DFT results

Crystal, Method, Remark, Reaction energy at infinite separation of the adsorbed species [eV]
the reaction Mo(NH3)F6* → MoF6* + NH3* on Mo/N-terminated β-Mo2N(001), r²SCAN+rVV10//rev-vdW-DF2, this method puts whole depositions too far uphill; may include the slab's own magnetism; the program warned about an electronic state, 0.09